Calculated properties

Crystal, Space group, Method, Remark, Formation energy from the elements [eV per atom]
SnSi3O8, C2, WC, doubtful: it includes the strain energy of another functional's geometry, -2.41
orthorhombic Nb4CAs3, Pmmm, PBEsol, -, -0.27
tetragonal CaMgTi2P4, P4/mmm, PBE, -, -0.75
WMo3S8, Imm2, PBE+D3(BJ), -, -0.99
Y2MnSe4, Fd-3m, MACE-MPA-0 (machine-learned potential), -, -1.49
trigonal NbSiC2, P3m1, PBE, -, -0.01
tetragonal LiYZn4Ge4, P4mm, SevenNet-0 (machine-learned potential), -, -0.23
monoclinic ordered PbS0.75Se0.25, C2/m, PBE, -, -0.55
monoclinic WReP4, Cm, r2SCAN, doubtful: it includes the strain energy of another functional's geometry, -0.34
monoclinic ordered Mg0.5Hg1.5TiSe4, C2, PET-OMAD-S+D3(BJ) (machine-learned potential), -, -0.54
hexagonal ReVS4, P-6m2, PBEsol, doubtful: it includes the strain energy of another functional's geometry, -0.70
monoclinic ordered Hf0.5Zr0.5GeO4, Pm, RPBE, doubtful: it includes the strain energy of another functional's geometry, -2.21